Computed values

When a Ga atom (bonded to 4 O; 2.60 Å from the defect) at interstitial H (charge +1; as a hydroxyl; nearest metals Ga at 2.4 Å, Ga at 2.6 Å, In at 2.7 Å, In at 2.8 Å and In at 2.8 Å) in amorphous-phase InGaZnO4 is calculated with r²SCAN (remark: such values missed their lab check; a learned potential made the glass), the ⁷¹Ga QCC (C_Q) is -8.7 MHz and the EFG asymmetry parameter η is 0.56.
We ran r²SCAN on a Ga atom (bonded to 4 O and 1 H; to 4 O without the defect; 1.93 Å from the defect) at an O vacancy holding one H (charge -1; as H on metal; the missing O was bonded to 3 Ga; nearest metals Ga at 1.3 Å, Ga at 1.8 Å, Ga at 2.5 Å, Ga at 3.0 Å and Ga at 3.1 Å) in amorphous-phase Ga2O3 (remark: such values missed their lab check; a learned potential made the glass; metals trap two of the electrons, and in HSE06 such forms are almost never as stable as charge +1) and found that its ⁷¹Ga QCC (C_Q) is 18.4 MHz and its EFG asymmetry parameter η is 0.21.